First-principles data

LuAP perovskite by r²SCAN → mean on-site force constant Φii of Lu 261 N/m, mean on-site force constant Φii of Al 321 N/m, mean on-site force constant Φii of O 238 N/m
AgAlSiO4 (I-4) by r²SCAN → mean on-site force constant Φii of Ag 50 N/m, mean on-site force constant Φii of Al 454 N/m, mean on-site force constant Φii of Si 743 N/m, mean on-site force constant Φii of O 336 N/m
Ba6ZrO8 (Fm-3m) by r²SCAN → mean on-site force constant Φii of Ba 92 N/m, mean on-site force constant Φii of Zr 290 N/m, mean on-site force constant Φii of O 92 N/m
SrAgP (P63/mmc) by r²SCAN → mean on-site force constant Φii of Sr 66 N/m, mean on-site force constant Φii of Ag 75 N/m, mean on-site force constant Φii of P 98 N/m
NbP₂S₆ (P1) by r²SCAN+rVV10 → mean on-site force constant Φii of Nb 189 N/m, mean on-site force constant Φii of P 364 N/m, mean on-site force constant Φii of S 151 N/m
SrTeO3 (P21/c) by r²SCAN → mean on-site force constant Φii of Sr 105 N/m, mean on-site force constant Φii of Te 539 N/m, mean on-site force constant Φii of O 194 N/m
ScTi2O5 (Cc) by r²SCAN+U → mean on-site force constant Φii of Sc 234 N/m, mean on-site force constant Φii of Ti 314 N/m, mean on-site force constant Φii of O 195 N/m
Ba₄RhO₆ (R3̄c) by r²SCAN → mean on-site force constant Φii of Ba 102 N/m, mean on-site force constant Φii of Rh 425 N/m, mean on-site force constant Φii of O 110 N/m
La₂O₂(CO₃) (lanthanum oxycarbonate) (C2/c) by r²SCAN → mean on-site force constant Φii of La 199 N/m, mean on-site force constant Φii of C 889 N/m, mean on-site force constant Φii of O 280 N/m
Ir₆Sn₅B₂ (P6̄2m) by r²SCAN → mean on-site force constant Φii of Ir 218 N/m, mean on-site force constant Φii of Sn 148 N/m, mean on-site force constant Φii of B 181 N/m
BaSnTeO₆ (P3̄1c) by r²SCAN → mean on-site force constant Φii of Ba 84 N/m, mean on-site force constant Φii of Sn 440 N/m, mean on-site force constant Φii of Te 736 N/m, mean on-site force constant Φii of O 226 N/m
SrP₃ (C2/m) by r²SCAN → mean on-site force constant Φii of Sr 73 N/m, mean on-site force constant Φii of P 166 N/m
Ba₂YInO₅ (Cmc2₁) by r²SCAN → mean on-site force constant Φii of Ba 114 N/m, mean on-site force constant Φii of Y 210 N/m, mean on-site force constant Φii of In 264 N/m, mean on-site force constant Φii of O 127 N/m
Ba₆Te₃SeS₂ (C2/m) by r²SCAN+rVV10 → mean on-site force constant Φii of Ba 64 N/m, mean on-site force constant Φii of Te 63 N/m, mean on-site force constant Φii of Se 57 N/m, mean on-site force constant Φii of S 50 N/m
SrB2S4 (P21/c) by r²SCAN → mean on-site force constant Φii of Sr 60 N/m, mean on-site force constant Φii of B 248 N/m, mean on-site force constant Φii of S 193 N/m
C₈H₆O₆Pb (P1̄) by r²SCAN+rVV10 → mean on-site force constant Φii of Pb 93 N/m, mean on-site force constant Φii of H 235 N/m, mean on-site force constant Φii of C 800 N/m, mean on-site force constant Φii of O 434 N/m
NaAlP₂S₆ (Fdd2) by r²SCAN → mean on-site force constant Φii of Na 30 N/m, mean on-site force constant Φii of Al 132 N/m, mean on-site force constant Φii of P 391 N/m, mean on-site force constant Φii of S 160 N/m
ordered Ba₀.₅Ca₀.₅F (R3̄m) by r²SCAN → mean on-site force constant Φii of Ba 82 N/m, mean on-site force constant Φii of Ca 70 N/m, mean on-site force constant Φii of F 57 N/m
Ba₃Y₂Cu₂PtO₁₀ (C2/m) by r²SCAN → mean on-site force constant Φii of Ba 104 N/m, mean on-site force constant Φii of Y 227 N/m, mean on-site force constant Φii of Cu 204 N/m, mean on-site force constant Φii of Pt 709 N/m, mean on-site force constant Φii of O 163 N/m
CsLiSeO₄ (P31c) by r²SCAN → mean on-site force constant Φii of Cs 38 N/m, mean on-site force constant Φii of Li 64 N/m, mean on-site force constant Φii of Se 976 N/m, mean on-site force constant Φii of O 260 N/m
YCrTiO₅ (Pbam) by r²SCAN+U → mean on-site force constant Φii of Y 181 N/m, mean on-site force constant Φii of Cr 399 N/m, mean on-site force constant Φii of Ti 454 N/m, mean on-site force constant Φii of O 222 N/m
MgZr₂O₅ (Cmcm) by r²SCAN → mean on-site force constant Φii of Mg 141 N/m, mean on-site force constant Φii of Zr 401 N/m, mean on-site force constant Φii of O 209 N/m
BaAu₂S₂ (I4₁/amd) by r²SCAN+rVV10 → mean on-site force constant Φii of Ba 63 N/m, mean on-site force constant Φii of Au 121 N/m, mean on-site force constant Φii of S 149 N/m
LiHgPO4 (P-421m) by r²SCAN+rVV10 → mean on-site force constant Φii of Li 78 N/m, mean on-site force constant Φii of Hg 184 N/m, mean on-site force constant Φii of P 968 N/m, mean on-site force constant Φii of O 326 N/m
Tm(SeO₃)F (P2₁/c) by r²SCAN → mean on-site force constant Φii of Tm 236 N/m, mean on-site force constant Φii of Se 549 N/m, mean on-site force constant Φii of O 230 N/m, mean on-site force constant Φii of F 124 N/m
Ba3Mn2S7 (I4/mmm) by r²SCAN → mean on-site force constant Φii of Ba 57 N/m, mean on-site force constant Φii of Mn 99 N/m, mean on-site force constant Φii of S 64 N/m
La₂O₂(SeO₄) (C2/c) by r²SCAN → mean on-site force constant Φii of La 186 N/m, mean on-site force constant Φii of Se 950 N/m, mean on-site force constant Φii of O 215 N/m
PuF5 (I4/m) by r²SCAN+rVV10 → mean on-site force constant Φii of Pu 621 N/m, mean on-site force constant Φii of F 124 N/m
AuP (Imma) by r²SCAN → mean on-site force constant Φii of Au 112 N/m, mean on-site force constant Φii of P 266 N/m
Fe6Si2B (P-62m) by r²SCAN → mean on-site force constant Φii of Fe 185 N/m, mean on-site force constant Φii of Si 202 N/m, mean on-site force constant Φii of B 161 N/m
Tb2Co(SO4)2(TeO3)2 (P-1) by r²SCAN+U → mean on-site force constant Φii of Tb 212 N/m, mean on-site force constant Φii of Co 191 N/m, mean on-site force constant Φii of Te 491 N/m, mean on-site force constant Φii of S 1232 N/m, mean on-site force constant Φii of O 303 N/m
LaCoC₂ (Cc) by r²SCAN → mean on-site force constant Φii of La 144 N/m, mean on-site force constant Φii of Co 193 N/m, mean on-site force constant Φii of C 336 N/m